First-principles data

Q: What does r2SCAN+rVV10 give for a free-standing (110) slab of tetragonal (P42/nmc) ZrO2 with 6 cation layers (indexed on a 3.6 × 3.6 × 5.2 Å cell, with 2 H2O taken up on each face per 26 Å² cell) (remark: not checked against measurements)?
A: The formation energy relative to monoclinic P21/c bulk and gas-phase H2O at 0 K is -1.2 meV per cation and the polymorph energy of the bulk from which the slab was cut, measured from the monoclinic (P21/c) bulk is 60.9 meV per cation.

Q: What does r2SCAN+rVV10 give for a vacuum-separated Hf0.5Zr0.5O2 (011) slab containing 8 cation layers and constructed from the monoclinic structure (space group P21/c) (Hf and Zr in alternate planes, with 1 H2O taken up on each face per 38 Å² cell) (remark: not checked against measurements)?
A: The formation energy relative to monoclinic P21/c bulk and gas-phase H2O at 0 K is 262.5 meV per cation.

Task: estimate the r2SCAN on r2SCAN+rVV10 geometries result for a free-standing (001) film of 2 cation layers cut from monoclinic (P21/c) HfO2 (with 2 H2O taken up on each face per 26 Å² cell) (remark: not checked against measurements).
Answer: formation energy relative to monoclinic P21/c bulk and gas-phase H2O at 0 K -68.1 meV per cation